clean Rh(111), C atom (in CO; bonded to O, and to 3 Rh of the surface; one of 2 alike) of reacted dicobalt hexacarbonyl tert-butylacetylene (split into C10H10Co2O4 (on Rh) and 2 × CO (on Rh)), adsorbed at an areal density of 1.01/nm²
functional: PBEsol ΔSCF on r2SCAN+rVV10 geometries
remark: not checked against measurements; other products may be lower
core-level C 1s binding-energy shift (relative to C bonded to O and Co in gaseous CCTBA, a mean over 6 such atoms, after adding the adsorbate-free surface's work function): -2.55 eV

amorphous SiO2 with a surface Si-CH3 density of 4.1 nm⁻², C atom (in C4H8O; bonded to 2 H and 2 C; one of 2 alike) of reacted butanal (turned into C5H11O (with CH3 from the slab, on Si)), adsorbed at an areal density of 0.69/nm²
functional: HSE06 ΔSCF on r2SCAN+rVV10 geometries
remark: not checked against measurements; one small patch, and a learned potential made the glass; other products may be lower
core-level C 1s binding-energy shift (relative to C bonded to 2 H and 2 C in gaseous butanal, a mean over 2 such atoms): -1.61 eV

F/a-Al2O3 at 7.2 F atoms nm⁻², C atom (bonded to H and 2 C; one of 3 alike) of intact adsorbed MgCp2, adsorbed at an areal density of 0.90/nm²
functional: r2SCAN ΔSCF on r2SCAN+rVV10 geometries
remark: not checked against measurements; one small patch, and a learned potential made the glass; the surface is metastable, as it has a lower form; partly dissociated, with a bond stretched by over 18%; a bond of the surface opens
core-level C 1s binding-energy shift (relative to C bonded to H, 2 C and Mg in gaseous MgCp2): 0.76 eV
initial-state part of the C 1s shift (relative to C bonded to H, 2 C and Mg in gaseous MgCp2): 1.59 eV
final-state (screening) part of the C 1s shift (relative to C bonded to H, 2 C and Mg in gaseous MgCp2): -0.83 eV

bare hexagonal La2O3(0001), C atom (bonded to H and 2 C, and to La of the surface) of intact adsorbed hexafluoroacetylacetone (enol), coverage 0.83 per nm²
functional: r2SCAN ΔSCF on r2SCAN+rVV10 geometries
remark: not checked against measurements; a little less sure, as it converged slowly
core-level C 1s binding-energy shift (relative to C bonded to H and 2 C in gaseous Hhfac): -2.86 eV
final-state (screening) part of the C 1s shift (relative to C bonded to H and 2 C in gaseous Hhfac): -1.44 eV

Ge(100)-(2×1), with one SH and one H on each dimer, and every SH on the same side of the row, C atom (in C2H6Al; bonded to 3 H and Al; one of 2 alike) of the adsorbed product of the step S-H* + AlMe3 → S-AlMe2* + CH4, coverage 0.78 per nm²
functional: HSE06 ΔSCF on r2SCAN+rVV10 geometries
remark: not checked against measurements; the product may have lower forms
core-level C 1s binding-energy shift (relative to C bonded to 3 H and Al in gaseous AlMe3): -1.35 eV

pristine (001) facet of m-HfO2, C atom (bonded to H and 2 C; one of 3 alike) of intact adsorbed pyridine, adsorbed at an areal density of 0.95/nm²
functional: PBEsol ΔSCF on r2SCAN+rVV10 geometries
remark: not checked against measurements; the surface is metastable, as it has a lower form; a bond of the surface opens
core-level C 1s binding-energy shift (relative to C bonded to H and 2 C in gaseous pyridine, a mean over 3 such atoms): 0.28 eV

SiO2 film on (11-20)-oriented 4H-SiC, C atom (bonded to 3 Si at 1.75 to 1.78 Å; 2.9 Å from the defect's centre; 1.0 Å into the 4H-SiC from the interface) at a C vacancy (charge 0; 2.2 Å into the 4H-SiC from the interface) in a stack
functional: r2SCAN ΔSCF on HSE06 geometries
remark: atoms' shifts narrowly missed their lab check; one small model of the interface; atoms move off their sites
core-level C 1s binding-energy shift (relative to the same atom without the defect): -3.79 eV

clean AlN(10-10) slab, C atom (bonded to O and Co, and to N of the surface) of intact adsorbed CoCp(CO)2, adsorbed at an areal density of 1.08/nm²
functional: HSE06 ΔSCF on r2SCAN+rVV10 geometries
remark: not checked against measurements; less sure, as electrons probably drifted into a level that the hole pulls down
core-level C 1s binding-energy shift (relative to C bonded to O and Co in gaseous CoCp(CO)2): -0.84 eV